PET-OMAD-S (machine-learned potential) run on In3AlAs2Sb2 (Pmm2), +3% uniaxial strain along [010], other dimensions held finished: strain energy = 6.681 meV/atom, σ (uniaxial, tension positive) = 2.366 GPa
rigid-ion Morse (force field) run on alumina (Al2O3) (#36), +3% (001) biaxial strain finished: strain energy = 10.71 meV/atom, mean biaxial stress (tension positive) = 4.990 GPa
r2SCAN+D3(BJ) run on 1T-hafnium diselenide, uniaxial strain ∥ [0001]: +1% finished: strain energy = 0.204 meV/atom, σ (uniaxial, tension positive) = 0.338 GPa
HSE06 hybrid DFT run on BaMn2Sb2 (#139), uniaxial strain ∥ [100]: +3% (remark: not the ground state; doubtful) finished: strain energy = 6.031 meV/atom, σ (uniaxial, tension positive) = 2.158 GPa
PBEsol+U run on CdZn3Se4 (#115), +1.5% (110) biaxial strain finished: strain energy = 2.203 meV/atom, mean biaxial stress (tension positive) = 1.004 GPa
r2SCAN meta-GGA run on body-centered tetragonal indium, (100) plane strained biaxially by +3%, remaining dimensions unchanged (remark: doubtful) finished: strain energy = 13.25 meV/atom
r2SCAN meta-GGA run on mercury telluride (HgTe) (#136), +1% (001) biaxial strain finished: strain energy = 1.131 meV/atom, mean biaxial stress (tension positive) = 0.483 GPa
PET-OMAD-S (machine-learned potential) run on Ni3N (P6322), +2.4% biaxial strain in the (10-10) plane finished: strain energy = 9.749 meV/atom, mean biaxial stress (tension positive) = 6.761 GPa
r2SCAN+D3(BJ) run on BSe (R-3m), -1% biaxial strain in the (0001) plane finished: strain energy = 3.043 meV/atom, mean biaxial stress (tension positive) = -3.027 GPa
PBEsol+SOC run on Sb3Se2 (#166), -3.6% (0001) biaxial strain (remark: doubtful) finished: strain energy = 15.61 meV/atom
PET-OMat-S (machine-learned potential) run on Ta2NbV3Mn6 (Cmmm), +2% biaxial strain in the (010) plane finished: strain energy = 10.61 meV/atom, mean biaxial stress (tension positive) = 6.274 GPa
r2SCAN meta-GGA run on wurtzite cadmium selenide, uniaxial strain ∥ [11-20]: -1.5% finished: strain energy = 0.870 meV/atom, σ (uniaxial, tension positive) = -0.644 GPa
SCAN+rVV10 run on In2GaAlP4 (Pm), -3% uniaxial strain along [010] finished: strain energy = 8.528 meV/atom, σ (uniaxial, tension positive) = -4.041 GPa
r2SCAN+rVV10 run on CsCdTlCl6 (#149), +1.5% (0001) biaxial strain finished: strain energy = 1.235 meV/atom, mean biaxial stress (tension positive) = 0.399 GPa
DFT (PBEsol) run on Ca3SeC3 (#65), [010] axis strained by +1.5%, remaining dimensions unchanged finished: strain energy = 2.248 meV/atom, σ (uniaxial, tension positive) = 2.396 GPa
PET-MAD-S 1.6 (machine-learned potential) run on beryllium oxide (BeO) (#136), [110] axis strained by +2%, remaining dimensions unchanged finished: strain energy = 3.327 meV/atom, σ (uniaxial, tension positive) = 7.414 GPa